First-principles data

r²SCAN gives an isolated sheet of SnTaZrS6 (remark: doubtful: it includes the strain energy of another functional's geometry) a formation energy per atom of -1.13 eV per atom.
HSE06@PBE predicts that a (11-20)-oriented CuPt-ordered Ga2PAs surface [R3m] (5.9 Å slab) has a calculated smallest direct gap of 1.147 eV. Experiment gives GaP0.5As0.5 (alloy, F-43m) a smallest direct gap of 2.04 eV (polycrystal, 1e+17 carriers per cm³, 300 K, electroreflectance).
PET-OMAD-S (machine-learned potential) predicts that GeSi5 [C2/m] has a formation energy per atom of 0.01 eV per atom.
r²SCAN predicts that an isolated sheet of Bi5Pb3SbTe12 has a conduction band minimum below the vacuum level of 4.28 eV.
PET-OMAD-S (machine-learned potential) gives Mg2ZnO3 [Immm] a volume per atom of 9.5 Å³ per atom.
r²SCAN predicts that neutral antisite Ti on the Al sublattice (next to 8 Al and 4 Ti) in Al9Nb3Ti4 [P4/mmm] (calculated in a cell of 32 atoms) has a D(E) averaged from about 0.4 eV below to about 0.4 eV above EF of 0.588 states/eV per atom.
GGA-PBEsol predicts that an Al-for-Si substitution (site 1 of 2) in GeSi5N8 [I-4] (1 of 10 replaced) has a substitution energy E_sub of 1.18 eV.
HSE06@PBE predicts that the (010) surface of In2AlN3 [Imm2] (5.1 Å film) has a calculated smallest direct gap of 1.573 eV.
GGA-PBEsol predicts that potassium hexachloromolybdate(IV) [Fm-3m] has a cell length a of 9.726 angstrom, a density of 2.792 g/cm3, an avg. NN distance rNN of 2.603 angstrom and a shortest interatomic distance d_min of 2.364 angstrom. In experiments on it, a = 9.85 Å (K2PtCl6 type).
rev-vdW-DF2 gives an isolated sheet of 3R-molybdenum(IV) selenide [R3m] (3-layer slab) a reciprocal of the direction-averaged inverse hole effective mass of 0.889 m_0.
r²SCAN+rVV10 gives Hf2TiC3 [P2/m] (remark: doubtful: it includes the strain energy of another functional's geometry) a formation energy per atom of -1.09 eV per atom.
GGA-PBEsol predicts that the neutral Pt self-interstitial in Al4CuPt [P4/mmm] (calculated in a cell of 24 atoms) has a D(E) averaged from about 0.4 eV below to about 0.4 eV above EF of 0.329 states/eV per atom.